Calculated properties

Calculations on the gas-phase protolysis Ru(EtCp)(dmpd) + HCOOH → Ru(EtCp)(HCOO) + Hdmpd (Hdmpd: 2,4-dimethyl-1,3-pentadiene, dmpd: 2,4-dimethylpentadienyl) with PW6B95-D3(BJ)//ωB97X-D3(BJ) (remark: the same calculation in ωB97M-V missed its lab check on activation energies; the saddle lies below the separated products; part of the path wasn't followed, so the barrier may be higher) yield a H(TS) − H(separated reactants) at 298 K on the singlet (S = 0) surface of 68.2 kJ mol⁻¹.
Calculations on the gas-phase reaction HfCp2(NMe2)2 → HfCp2H(NMe2) + MeN=CH2 with r2SCAN-D4//PBE0-D3(BJ) (remark: not checked against measurements) yield a one-step activation enthalpy at 298 K of 210.7 kJ mol⁻¹.
Calculations on the gas-phase reaction WO2Br2 + SiH4 → WO2HBr + SiH3Br with PBE0-D3(BJ) (remark: not checked against measurements) yield a one-step barrier height in enthalpy at 298 K with respect to the free reactants of 96.6 kJ mol⁻¹ and an Eyring activation entropy of one step at 298 K and 1 bar, with separated reactants as reference of -137 J/(mol K).
With r2SCAN-D4//ωB97M-V, we obtain for the gas-phase reaction BMe2(iBu) → BHMe2 + Me2C=CH2 (remark: the same calculation in ωB97M-V missed its lab check; the saddle lies below the separated products) a one-step activation enthalpy at 298 K of 108.2 kJ mol⁻¹.
Calculations on the gas-phase oxidative addition Ir(MeCp) + NH3 → IrH(MeCp)(NH2) with PW6B95-D3(BJ)//ωB97X-D3(BJ) (remark: the same calculation in ωB97M-V missed its lab check on activation energies; strong spin-orbit coupling is left out) yield an activation enthalpy ΔH‡ at 298 K for the triplet pathway from isolated reactants of -68.8 kJ mol⁻¹.
With ωB97M-V//PBE0-D3(BJ), we obtain for the gas-phase reaction SiH2Cl2 → SiCl2 + H2 (remark: this method missed its lab check on main-group barriers) a ΔH‡(298 K), single step of 306.7 kJ mol⁻¹.
Calculations on the gas-phase reaction NbH(NMe2)4 → Nb(NMe2)3 + HNMe2 with CCSD(T)//PBE0-D3(BJ) (remark: not checked against measurements; the saddle lies below the separated products; the products need a change of spin) yield a one-step activation enthalpy at 298 K of 151.0 kJ mol⁻¹.
With ωB97M(2)//PBE0-D3(BJ), we obtain for the gas-phase reaction W(NMe2)6 + NH3 → W(NH2)(NMe2)5 + HNMe2 (remark: not checked against measurements; the barrier from the reactants' complex may be much higher) a one-step barrier height in enthalpy at 298 K with respect to the free reactants of 250.3 kJ mol⁻¹.
With ωB97M-V//PBE0-D3(BJ), we obtain for the gas-phase reaction InH2(tBu) → InH3 + Me2C=CH2 (remark: not checked against measurements) a one-step activation enthalpy at 298 K of 150.1 kJ mol⁻¹, a single-step Gibbs free energy barrier at 298 K and 1 bar of 155 kJ mol⁻¹, a single-step Gibbs free energy barrier at 500 K and 1 bar of 158 kJ mol⁻¹ and a single-step Gibbs free energy barrier at 700 K and 1 bar of 161 kJ mol⁻¹.
With ωB97M(2)//PBE0-D3(BJ), we obtain for the gas-phase reaction BMe2(nBu) → BHMe2 + C4H8 (C4H8: 1-butene) (remark: the same calculation in ωB97M-V missed its lab check) a one-step activation enthalpy at 298 K of 133.6 kJ mol⁻¹.
Calculations on the gas-phase oxidative addition MoCp(CO)(NO) + CH3CH2I → Mo(C2H5)CpI(CO)(NO) with ωB97M-V//ωB97X-D3(BJ) (ωB97X-V for some structures) (remark: this method missed its lab check on activation energies; backside and radical paths weren't searched) yield a H(TS) − H(separated reactants) at 298 K on the singlet (S = 0) surface of 12.0 kJ mol⁻¹.
Calculations on the gas-phase reaction CH3CH(CH3)CHC(CH3)CH3 → Hdmpd + H2 (Hdmpd: 2,4-dimethyl-1,3-pentadiene) with rev-vdW-DF2//PBE0-D3(BJ) (remark: the same calculation in ωB97M-V missed its lab check on main-group barriers) yield a ΔH‡(298 K), single step of 224.5 kJ mol⁻¹.
With ωB97M-V//ωB97X-D3(BJ), we obtain for the protonolysis reaction NbF₅(g) + HI(g) → NbF₄I(g) + HF(g) (remark: this method missed its lab check on activation energies; the saddle lies below the separated products) a H(TS) − H(separated reactants) at 298 K on the singlet (S = 0) surface of 44.0 kJ mol⁻¹.
Calculations on the gas-phase reaction GeH3(NEt2) → GeH4 + EtN=CHMe with ωB97M-V//PBE0-D3(BJ) (remark: not checked against measurements) yield a one-step activation enthalpy at 298 K of 310.4 kJ mol⁻¹, a single-step Gibbs free energy barrier at 298 K and 1 bar of 309 kJ mol⁻¹, a single-step Gibbs free energy barrier at 500 K and 1 bar of 308 kJ mol⁻¹ and a single-step Gibbs free energy barrier at 700 K and 1 bar of 307 kJ mol⁻¹.
Calculations on the gas-phase reaction SbH2(NEt2) → SbH3 + EtN=CHMe with PBE0-D3(BJ) (remark: not checked against measurements) yield a one-step activation enthalpy at 298 K of 249.2 kJ mol⁻¹ and a single-step entropy of activation, ΔS‡, at 298 K and 1 bar of -3 J/(mol K).
With r2SCAN-D4//PBE0-D3(BJ), we obtain for the gas-phase reaction SnCl3(NHMe) → SnHCl3 + HN=CH2 (remark: not checked against measurements) a one-step activation enthalpy at 298 K of 234.6 kJ mol⁻¹.
Calculations on the gas-phase reaction PH2(OMe) → PH3 + HCHO with ωB97M-V//PBE0-D3(BJ) (remark: not checked against measurements) yield a one-step activation enthalpy at 298 K of 318.6 kJ mol⁻¹, a single-step Gibbs free energy barrier at 298 K and 1 bar of 321 kJ mol⁻¹, a single-step Gibbs free energy barrier at 500 K and 1 bar of 322 kJ mol⁻¹ and a single-step Gibbs free energy barrier at 700 K and 1 bar of 323 kJ mol⁻¹.
With r2SCAN-D4//ωB97X-D3(BJ), we obtain for the gas-phase protolysis Cu(iPr-amd) + CH3OH → Cu(CH3O) + HiPr-amd (HiPr-amd: N,N'-diisopropylacetamidine, iPr-amd: N,N'-diisopropylacetamidinate) (remark: the same calculation in ωB97M-V missed its lab check on activation energies; the saddle lies below the separated products) a H(TS) − H(separated reactants) at 298 K on the singlet (S = 0) surface of -114.2 kJ mol⁻¹.
With ωB97M-V//ωB97X-D3(BJ), we obtain for the gas-phase reaction WF6 + Si(OOH)(OSiH3)3 → W(OOSi(OSiH3)3)F5 + HF (second reactant: a molecular model of a hydroperoxide; surface modeled: silica) (remark: not checked against measurements) a H(TS) − H(separated reactants) at 298 K on the singlet (S = 0) surface of 71.8 kJ mol⁻¹.
With PW6B95-D3(BJ)//ωB97X-D3(BJ), we obtain for the gas-phase formation of MoOCl₂I and SiH₂ClI from MoOCl₃ and SiH₂I₂ via ligand exchange (remark: not checked against measurements) an enthalpic barrier at 298 K from infinitely separated reactants along the doublet reaction path of 14.0 kJ mol⁻¹.
With r2SCAN-D4//ωB97X-D3(BJ), we obtain for the protonolysis channel of the gas-phase Zn(C₂H₅)₂ + CH₃CH(CH₃)OH reaction leading to Zn(CH₃CH(CH₃)O)(C₂H₅) + C₂H₆ (remark: the same calculation in ωB97M-V missed its lab check on activation energies) a H(TS) − H(separated reactants) at 298 K on the singlet (S = 0) surface of 40.3 kJ mol⁻¹.
With PW6B95-D3(BJ)//ωB97X-D3(BJ), we obtain for the vapor-phase conversion of WOCl₄ and CH₃ into WOCl₃ and CH₃Cl by an abstraction mechanism (remark: the same calculation in ωB97M-V missed its lab check on activation energies; strong spin-orbit coupling is left out) an enthalpic barrier at 298 K from infinitely separated reactants along the doublet reaction path of -4.6 kJ mol⁻¹.
With PW6B95-D3(BJ)//ωB97X-D3(BJ), we obtain for the protonolysis reaction SiCl₄(g) + HI(g) → SiCl₃I(g) + HCl(g) (remark: the same calculation in ωB97M-V missed its lab check on activation energies) a H(TS) − H(separated reactants) at 298 K on the singlet (S = 0) surface of 169.7 kJ mol⁻¹.
Calculations on the gas-phase reaction Si(CH3)2(N(CH3)2)2 + Si(OH)(NH2)3 → Si(CH3)2(N(CH3)2)(OSi(NH2)3) + HN(CH3)2 (second reactant: a molecular model of a silanol on nitride; surface modeled: silicon nitride) with ωB97M-V//ωB97X-D3(BJ) (remark: not checked against measurements; part of the path wasn't followed, so the barrier may be higher) yield a H(TS) − H(separated reactants) at 298 K on the singlet (S = 0) surface of 52.3 kJ mol⁻¹.